Within r2SCAN+rVV10, Cs2Ag2TiS4 in P42/mcm (at 300 K) is found to have a lattice thermal conductivity (kL) of 0.96 W m⁻¹ K⁻¹, a phonon thermal conductivity of the isotopically pure crystal of 0.96 W m⁻¹ K⁻¹, a lattice thermal conductivity of a polycrystal with 100 nm grains of 0.75 W m⁻¹ K⁻¹, a phonon thermal diffusivity of 0.68 mm²/s, a ρc_v of 1.41 MJ/(m³ K) and a heat-capacity-weighted mean anharmonic linewidth relative to frequency (%) of 3.9.

Within r2SCAN+U+rVV10, VOBr in Pmmn (calculated at 300 K) is found to have an a-axis phonon thermal conductivity κph of 14 W m⁻¹ K⁻¹, a phonon thermal conductivity along b of 16 W m⁻¹ K⁻¹ and a κL along c of 1.3 W m⁻¹ K⁻¹.

Within r2SCAN, NaTmS₂ in R-3m (calculated at 600 K) is found to have an a-axis phonon thermal conductivity κph of 2.6 W m⁻¹ K⁻¹, a phonon thermal conductivity along b of 2.6 W m⁻¹ K⁻¹ and a κL along c of 1.1 W m⁻¹ K⁻¹.

Within r2SCAN, LaSbO₄ in C2/c (calculated at 300 K) is found to have a lattice thermal conductivity (kL) of 7.2 W m⁻¹ K⁻¹, a phonon thermal conductivity of the isotopically pure crystal of 7.2 W m⁻¹ K⁻¹, a lattice thermal conductivity of a polycrystal with 100 nm grains of 4.7 W m⁻¹ K⁻¹, a phonon thermal diffusivity of 3.1 mm²/s, a ρc_v of 2.31 MJ/(m³ K) and a heat-capacity-weighted mean anharmonic linewidth relative to frequency (%) of 1.7.

Within r2SCAN+U, Mn₅O₈ in C2/m (calculated at 600 K) is found to have a lattice thermal conductivity (kL) of 6.5 W m⁻¹ K⁻¹, a phonon thermal conductivity of the isotopically pure crystal of 6.5 W m⁻¹ K⁻¹, a lattice thermal conductivity of a polycrystal with 100 nm grains of 4.9 W m⁻¹ K⁻¹, a phonon thermal diffusivity of 1.8 mm²/s, a ρc_v of 3.61 MJ/(m³ K) and a heat-capacity-weighted mean anharmonic linewidth relative to frequency (%) of 2.3.

Within r2SCAN+rVV10, Ba2BiInS5 in Cmc21 (at 300 K) is found to have a lattice thermal conductivity (kL) of 1.7 W m⁻¹ K⁻¹, a phonon thermal conductivity of the isotopically pure crystal of 1.7 W m⁻¹ K⁻¹, a lattice thermal conductivity of a polycrystal with 100 nm grains of 1.2 W m⁻¹ K⁻¹, a phonon thermal diffusivity of 1.2 mm²/s, a ρc_v of 1.44 MJ/(m³ K) and a heat-capacity-weighted mean anharmonic linewidth relative to frequency (%) of 2.8.

alpha-Zr₅Si₄ (calculated at 600 K) was studied in r2SCAN (remark: metallic, and in good metals electrons carry most of the heat; by r2SCAN, their part is 8.9 W/(m K) at 300 K; the lattice part leaves out scattering by electrons, so may be too high), where its lattice thermal conductivity (kL) equals 3.7 W m⁻¹ K⁻¹, its phonon thermal conductivity of the isotopically pure crystal equals 3.7 W m⁻¹ K⁻¹, its lattice thermal conductivity of a polycrystal with 100 nm grains equals 2.5 W m⁻¹ K⁻¹, its phonon thermal diffusivity equals 1.7 mm²/s, its ρc_v equals 2.17 MJ/(m³ K) and its heat-capacity-weighted mean anharmonic linewidth relative to frequency (%) equals 1.6.

Within r2SCAN+rVV10, ordered Mg₀.₅Hg₀.₅Se in Pmn2₁ (calculated at 300 K) is found to have an a-axis phonon thermal conductivity κph of 1.6 W m⁻¹ K⁻¹, a phonon thermal conductivity along b of 0.56 W m⁻¹ K⁻¹ and a κL along c of 1.3 W m⁻¹ K⁻¹.

Within r2SCAN+U, Sr₃CoInO₆ in R-3c (calculated at 300 K) is found to have a lattice thermal conductivity (kL) of 7.0 W m⁻¹ K⁻¹, a phonon thermal conductivity of the isotopically pure crystal of 7.0 W m⁻¹ K⁻¹, a lattice thermal conductivity of a polycrystal with 100 nm grains of 4.6 W m⁻¹ K⁻¹, a phonon thermal diffusivity of 2.8 mm²/s, a ρc_v of 2.54 MJ/(m³ K) and a heat-capacity-weighted mean anharmonic linewidth relative to frequency (%) of 1.6.

orthorhombic Ni₄B₃ (calculated at 300 K) was studied in r2SCAN (remark: metallic, and in good metals electrons carry most of the heat; the lattice part leaves out scattering by electrons, so may be too high), where its lattice thermal conductivity (kL) equals 8.2 W m⁻¹ K⁻¹, its phonon thermal conductivity of the isotopically pure crystal equals 8.5 W m⁻¹ K⁻¹, its lattice thermal conductivity of a polycrystal with 100 nm grains equals 5.6 W m⁻¹ K⁻¹, its phonon thermal diffusivity equals 2.1 mm²/s, its ρc_v equals 3.91 MJ/(m³ K) and its heat-capacity-weighted mean anharmonic linewidth relative to frequency (%) equals 1.5.

L-Mg₂NF (calculated at 600 K) was studied in r2SCAN, where its a-axis phonon thermal conductivity κph equals 7.4 W m⁻¹ K⁻¹, its phonon thermal conductivity along b equals 7.4 W m⁻¹ K⁻¹ and its κL along c equals 5.1 W m⁻¹ K⁻¹.

α-KErW₂O₈ (calculated at 600 K) was studied in r2SCAN, where its lattice thermal conductivity (kL) equals 1.6 W m⁻¹ K⁻¹, its phonon thermal conductivity of the isotopically pure crystal equals 1.6 W m⁻¹ K⁻¹, its lattice thermal conductivity of a polycrystal with 100 nm grains equals 1.4 W m⁻¹ K⁻¹, its phonon thermal diffusivity equals 0.53 mm²/s, its ρc_v equals 2.93 MJ/(m³ K) and its heat-capacity-weighted mean anharmonic linewidth relative to frequency (%) equals 4.4.

Within r2SCAN+U, Fe2ZrO5 in Cmcm (at 300 K) is found to have a lattice thermal conductivity (kL) of 6.7 W m⁻¹ K⁻¹, a phonon thermal conductivity of the isotopically pure crystal of 6.7 W m⁻¹ K⁻¹, a lattice thermal conductivity of a polycrystal with 100 nm grains of 4.0 W m⁻¹ K⁻¹, a phonon thermal diffusivity of 2.6 mm²/s, a ρc_v of 2.57 MJ/(m³ K) and a heat-capacity-weighted mean anharmonic linewidth relative to frequency (%) of 3.3.

CaSc₂Te₄ in P2/m (calculated at 300 K) was studied in r2SCAN+rVV10, where its a-axis phonon thermal conductivity κph equals 4.8 W m⁻¹ K⁻¹, its phonon thermal conductivity along b equals 5.8 W m⁻¹ K⁻¹ and its κL along c equals 3.2 W m⁻¹ K⁻¹.

YWN3 in Ama2 (at 600 K) was studied in r2SCAN, where its lattice thermal conductivity (kL) equals 3.1 W m⁻¹ K⁻¹, its phonon thermal conductivity of the isotopically pure crystal equals 3.1 W m⁻¹ K⁻¹, its lattice thermal conductivity of a polycrystal with 100 nm grains equals 2.4 W m⁻¹ K⁻¹, its phonon thermal diffusivity equals 1.2 mm²/s, its ρc_v equals 2.54 MJ/(m³ K) and its heat-capacity-weighted mean anharmonic linewidth relative to frequency (%) equals 4.7.

CdGeO3 perovskite in Pnma (at 300 K) was studied in r2SCAN, where its a-axis phonon thermal conductivity κph equals 6.7 W m⁻¹ K⁻¹, its phonon thermal conductivity along b equals 7.2 W m⁻¹ K⁻¹ and its κL along c equals 7.1 W m⁻¹ K⁻¹.

Within r2SCAN, TbPS in Pnma (at 300 K) is found to have an a-axis phonon thermal conductivity κph of 7.0 W m⁻¹ K⁻¹, a phonon thermal conductivity along b of 8.6 W m⁻¹ K⁻¹ and a κL along c of 3.3 W m⁻¹ K⁻¹.

CuNi₃O₄ in Cmmm (calculated at 600 K) was studied in r2SCAN+U, where its a-axis phonon thermal conductivity κph equals 8.3 W m⁻¹ K⁻¹, its phonon thermal conductivity along b equals 5.2 W m⁻¹ K⁻¹ and its κL along c equals 9.5 W m⁻¹ K⁻¹.

ordered In₀.₅Ga₀.₅F₃ in R-3 (calculated at 600 K) was studied in r2SCAN, where its lattice thermal conductivity (kL) equals 3.2 W m⁻¹ K⁻¹, its phonon thermal conductivity of the isotopically pure crystal equals 3.2 W m⁻¹ K⁻¹, its lattice thermal conductivity of a polycrystal with 100 nm grains equals 2.7 W m⁻¹ K⁻¹, its phonon thermal diffusivity equals 1.1 mm²/s, its ρc_v equals 3.03 MJ/(m³ K) and its heat-capacity-weighted mean anharmonic linewidth relative to frequency (%) equals 6.4.

Within r2SCAN, Na₄Cd₂Si₃O₁₀ in C2/c (calculated at 600 K) is found to have a lattice thermal conductivity (kL) of 1.5 W m⁻¹ K⁻¹, a phonon thermal conductivity of the isotopically pure crystal of 1.5 W m⁻¹ K⁻¹, a lattice thermal conductivity of a polycrystal with 100 nm grains of 1.4 W m⁻¹ K⁻¹, a phonon thermal diffusivity of 0.52 mm²/s, a ρc_v of 2.83 MJ/(m³ K) and a heat-capacity-weighted mean anharmonic linewidth relative to frequency (%) of 6.8.

CdSiN₂ in I-42d (calculated at 600 K) was studied in r2SCAN, where its a-axis phonon thermal conductivity κph equals 11 W m⁻¹ K⁻¹, its phonon thermal conductivity along b equals 11 W m⁻¹ K⁻¹ and its κL along c equals 10 W m⁻¹ K⁻¹.

Within r2SCAN+rVV10, NbS2Br2 in P-1 (at 300 K) is found to have a lattice thermal conductivity (kL) of 4.9 W m⁻¹ K⁻¹, a phonon thermal conductivity of the isotopically pure crystal of 4.9 W m⁻¹ K⁻¹, a lattice thermal conductivity of a polycrystal with 100 nm grains of 3.2 W m⁻¹ K⁻¹, a phonon thermal diffusivity of 3.2 mm²/s, a ρc_v of 1.52 MJ/(m³ K) and a heat-capacity-weighted mean anharmonic linewidth relative to frequency (%) of 1.1.

Within r2SCAN+rVV10, ordered SnTe₀.₂₅S₀.₇₅ in Pm (calculated at 300 K) is found to have an a-axis phonon thermal conductivity κph of 0.95 W m⁻¹ K⁻¹, a phonon thermal conductivity along b of 2.2 W m⁻¹ K⁻¹ and a κL along c of 0.57 W m⁻¹ K⁻¹.

Within r2SCAN, mückeite (BiCuNiS₃) (calculated at 300 K) is found to have an a-axis phonon thermal conductivity κph of 2.2 W m⁻¹ K⁻¹, a phonon thermal conductivity along b of 3.0 W m⁻¹ K⁻¹ and a κL along c of 1.8 W m⁻¹ K⁻¹.

Pt2Al3 in P-3m1 (at 600 K) was studied in r2SCAN (remark: metallic, and in good metals electrons carry most of the heat; by r2SCAN, their part is 120 W/(m K) at 300 K; the lattice part leaves out scattering by electrons, so may be too high), where its lattice thermal conductivity (kL) equals 4.3 W m⁻¹ K⁻¹, its phonon thermal conductivity of the isotopically pure crystal equals 4.3 W m⁻¹ K⁻¹, its lattice thermal conductivity of a polycrystal with 100 nm grains equals 2.8 W m⁻¹ K⁻¹, its phonon thermal diffusivity equals 1.7 mm²/s, its ρc_v equals 2.53 MJ/(m³ K) and its heat-capacity-weighted mean anharmonic linewidth relative to frequency (%) equals 3.0.

MgMnGa4Se8 in C2 (at 600 K) was studied in r2SCAN+rVV10, where its lattice thermal conductivity (kL) equals 2.8 W m⁻¹ K⁻¹, its phonon thermal conductivity of the isotopically pure crystal equals 2.8 W m⁻¹ K⁻¹, its lattice thermal conductivity of a polycrystal with 100 nm grains equals 1.9 W m⁻¹ K⁻¹, its phonon thermal diffusivity equals 1.7 mm²/s, its ρc_v equals 1.64 MJ/(m³ K) and its heat-capacity-weighted mean anharmonic linewidth relative to frequency (%) equals 2.0.

BaSrLaBiO₆ in Pc (calculated at 300 K) was studied in r2SCAN, where its lattice thermal conductivity (kL) equals 1.3 W m⁻¹ K⁻¹, its phonon thermal conductivity of the isotopically pure crystal equals 1.3 W m⁻¹ K⁻¹, its lattice thermal conductivity of a polycrystal with 100 nm grains equals 1.1 W m⁻¹ K⁻¹, its phonon thermal diffusivity equals 0.59 mm²/s, its ρc_v equals 2.15 MJ/(m³ K) and its heat-capacity-weighted mean anharmonic linewidth relative to frequency (%) equals 5.4.

Within r2SCAN, Pd₃(AsO₄)₂ in P-1 (calculated at 600 K) is found to have a lattice thermal conductivity (kL) of 4.5 W m⁻¹ K⁻¹, a phonon thermal conductivity of the isotopically pure crystal of 4.5 W m⁻¹ K⁻¹, a lattice thermal conductivity of a polycrystal with 100 nm grains of 3.3 W m⁻¹ K⁻¹, a phonon thermal diffusivity of 1.7 mm²/s, a ρc_v of 2.65 MJ/(m³ K) and a heat-capacity-weighted mean anharmonic linewidth relative to frequency (%) of 4.0.

In2Ga3P3S3 in Pmm2 (at 600 K) was studied in r2SCAN, where its a-axis phonon thermal conductivity κph equals 4.9 W m⁻¹ K⁻¹, its phonon thermal conductivity along b equals 1.6 W m⁻¹ K⁻¹ and its κL along c equals 2.5 W m⁻¹ K⁻¹.

Within r2SCAN, Sr₂VN₃ in C2/c (calculated at 300 K) is found to have an a-axis phonon thermal conductivity κph of 2.2 W m⁻¹ K⁻¹, a phonon thermal conductivity along b of 1.6 W m⁻¹ K⁻¹ and a κL along c of 1.6 W m⁻¹ K⁻¹.

Within r2SCAN, α-LaB₃O₆ (calculated at 600 K) is found to have a lattice thermal conductivity (kL) of 3.3 W m⁻¹ K⁻¹, a phonon thermal conductivity of the isotopically pure crystal of 3.4 W m⁻¹ K⁻¹, a lattice thermal conductivity of a polycrystal with 100 nm grains of 3.1 W m⁻¹ K⁻¹, a phonon thermal diffusivity of 1.0 mm²/s, a ρc_v of 3.20 MJ/(m³ K) and a heat-capacity-weighted mean anharmonic linewidth relative to frequency (%) of 3.8.

Within r2SCAN, CrTiVSe₄ in Cm (calculated at 300 K) is found to have a lattice thermal conductivity (kL) of 6.0 W m⁻¹ K⁻¹, a phonon thermal conductivity of the isotopically pure crystal of 6.2 W m⁻¹ K⁻¹, a lattice thermal conductivity of a polycrystal with 100 nm grains of 4.1 W m⁻¹ K⁻¹, a phonon thermal diffusivity of 3.1 mm²/s, a ρc_v of 1.95 MJ/(m³ K) and a heat-capacity-weighted mean anharmonic linewidth relative to frequency (%) of 0.90.